Simulation summary

Formula  Symmetry  Functional  Remark  Result
Cs$_2$PbNiBr$_6$  Fm-3m  r2SCAN+U+rVV10  -  magnetization M 0.00 μB per atom
ScZrRuCu  P4mm  DFT (r2SCAN)  -  ε″ (interband, 3 eV) 11; ε″ (interband, 5 eV) 11
Sc$_3$Mg$_{13}$  Amm2  DFT (r2SCAN)  -  C$_{11}$ 94.2 GPa; C$_{12}$ 36.1 GPa; C$_{13}$ 8.8 GPa; C$_{22}$ 47.3 GPa; C$_{23}$ 44.4 GPa; C$_{33}$ 74.0 GPa
Mg$_3$Zr  P4/nmm  DFT (r2SCAN)  elastically unstable  C$_{11}$ 107 GPa; C$_{12}$ 10.9 GPa; C$_{13}$ 31.8 GPa; C$_{33}$ 73.7 GPa; C$_{44}$ 26.4 GPa; C$_{66}$ -1.5 GPa
Mg$_8$Al$_3$  P-1  DFT (r2SCAN)  -  worst-axis resistivity scaling figure of merit ρ$_0$ × λ 17.4 ×10⁻¹⁶ Ω m²
LiInWF$_6$  C2/c  r2SCAN+U  -  m$_h$* at 12° from [10−1] 3.3 mₑ; m$_h$* at 29° from [101] 19 mₑ; m$_h$* (∥ b) 19 mₑ
La$_4$IrAsSe$_2$  P2/m  r2SCAN+rVV10  -  C$_{46}$ -5.9 GPa
CeLaS4Tl2  P2/m  r2SCAN+rVV10  -  distance between the nearest cerium and sulfur atoms 2.86 Å; distance between the nearest lanthanum and sulfur atoms 2.89 Å; distance between the nearest thallium and sulfur atoms 3.24 Å
LiBaVCl$_6$  P312  r2SCAN+U+rVV10  -  conduction-band effective mass 7.90 mₑ
Sr$_2$TmMoO$_6$  C2/m  r2SCAN+U  -  spacing between the uppermost valence band and the next one of like spin 1.62 eV
C$_8$H$_7$ClO$_2$Ru  P2$_1$/c  r2SCAN+rVV10  -  modulus of the chlorine nuclear quadrupole coupling e²Qq/h 41.4 MHz; highest ν$_{NQR}$(Cl) 20.7 MHz
Nb4CuGaC2  P-6m2  DFT (r2SCAN)  -  real part of the dielectric function at 633 nm 2.3; imaginary relative permittivity (2nk) at 633 nm 16
CsBeVTe3  P21/m  r2SCAN+rVV10  -  distance between the nearest beryllium and tellurium atoms 2.41 Å; distance between the nearest vanadium and tellurium atoms 2.65 Å; distance between the nearest cesium and tellurium atoms 3.79 Å
RbAgCeCl6  P-31c  r2SCAN+rVV10  -  distance to the convex hull 46 meV per atom; cohesive energy per atom 3.74 eV per atom; calculated density 3.09 g/cm^3
C$_{12}$H$_{16}$CdK$_2$N$_{12}$O$_{16}$  C2/m  r2SCAN+rVV10  -  effective electron mass at 22° to the ab-plane normal 1.3 mₑ; electron effective mass along an axis tilted 9 degrees from [10−1] 9.6 mₑ; m$_e$*[010] 44 mₑ
La2Pt9Ga  Cmmm  DFT (r2SCAN)  -  modulus of the gallium nuclear quadrupole coupling e²Qq/h 36.9 MHz; highest ν$_{NQR}$(Ga) 19.0 MHz